* GaAl3O6 (R3), neutral Al vacancy (site 3 of 3), 40-atom cell: DFT-PBEsol average displacement of first-nearest-neighbor atoms away from the defect site 0.155 Å, largest displacement of a host atom 0.178 Å
* (100) Si₄TaW surface (C2/m), 4.0 Å thick layer: DFT-PBE density of electronic states g(E) within roughly 0.2 eV on either side of the Fermi level 0.837 states/eV per atom
* Cd₃SnTe₄ (P4/mmm): DFT-r2SCAN a-axis lattice constant 4.362 Å, unit-cell parameter c 12.22 Å
* (110) chalcopyrite lithium indium telluride surface, 4.6 Å thick layer: DFT-PBE ionization energy 5.57 eV
* B₂Co₂FeNi (Fmm2): BLYP (remark: doubtful: it includes the strain energy of another functional's geometry) E_f -0.10 eV/atom
* Cu₂S₂Tl (I4/mmm): WC density of electronic states g(E) within roughly 0.2 eV on either side of the Fermi level 0.531 states/eV per atom
* Mg₂N₄SiSn (I4̄): PET-MAD-S 1.6+D3(BJ) (machine-learned potential) elastic constant C44 137.0 GPa, Poisson's ratio from the Hill-averaged bulk and shear moduli 0.264, speed of sound (longitudinal, polycrystalline) 7.889 km s⁻¹, transverse acoustic velocity vT in polycrystalline form 4.469 km s⁻¹, Debye temperature from elastic constants 644.9 K
* calcium chloride (CaCl₂) (Fm3̄m), neutral missing Ca atom, 24 atoms/cell: DFT-PBEsol M_tot per cell 0.086 Bohr magnetons, maximum spin magnetic moment on a single atom 0.006 Bohr magnetons